Computed values

compound, space group, method, volume-normalized absorption cross section of a small nanosphere in water (400–700 nm) [μm²/μm³], volume-normalized absorption cross section of a small nanosphere in water (700–1350 nm) [μm²/μm³]
Y6RuAg5, "Cmmm, No. 65", r2SCAN, 28, 9.1
SrRh2, Fd-3m, r2SCAN, 21, 3.4
La3Cu3In, Cmcm, r2SCAN, 24, 4.5
CrNi, "P4/mmm, No. 123", r2SCAN, 8.1, 4.2